{"compound": "rock-salt cerium monosulfide", "method": "r²SCAN+D4", "avg. Fermi velocity v_F [10⁵ m/s]": 1.467}
{"compound": "indium monobismuthide", "space_group": "P4/nmm", "method": "RPBE", "avg. Fermi velocity v_F [10⁵ m/s]": 6.312}
{"compound": "Li-Au compound LiAu₃", "space_group": "Pm3̄m", "method": "PBE", "avg. Fermi velocity v_F [10⁵ m/s]": 8.219}
{"compound": "GaInPSb", "space_group": "P3m1", "method": "PBE", "remark": "doubtful", "avg. Fermi velocity v_F [10⁵ m/s]": 3.592}
{"compound": "Ti-Co-Hg compound TiCo₂Hg", "space_group": "Fm3̄m", "method": "LDA", "avg. Fermi velocity v_F [10⁵ m/s]": 2.792}
{"compound": "hcp cobalt metal", "method": "PBEsol", "remark": "doubtful", "avg. Fermi velocity v_F [10⁵ m/s]": 3.387}
{"compound": "Co-Ni-Al compound CoNiAl₂", "space_group": "P4/mmm", "method": "LDA", "remark": "doubtful", "avg. Fermi velocity v_F [10⁵ m/s]": 3.514}
{"compound": "Al-Cu compound Al₂Cu", "space_group": "P3̄m1", "method": "r²SCAN+rVV10", "remark": "doubtful", "avg. Fermi velocity v_F [10⁵ m/s]": 9.596}
{"compound": "ordered BaGe₀.₅Si₀.₅", "space_group": "Amm2", "method": "AM05", "remark": "doubtful", "avg. Fermi velocity v_F [10⁵ m/s]": 3.153}
{"compound": "TiCrSb₂ (titanium chromium antimonide)", "space_group": "P3̄m1", "method": "PBEsol", "avg. Fermi velocity v_F [10⁵ m/s]": 2.309, "maximum site-projected spin moment [Bohr magnetons]": 2.417}
{"compound": "NaCl-type gadolinium monoantimonide", "method": "LDA", "avg. Fermi velocity v_F [10⁵ m/s]": 4.895, "maximum site-projected spin moment [Bohr magnetons]": 6.772}
{"compound": "hcp metallic rhodium", "method": "optB88-vdW", "remark": "doubtful", "avg. Fermi velocity v_F [10⁵ m/s]": 3.792}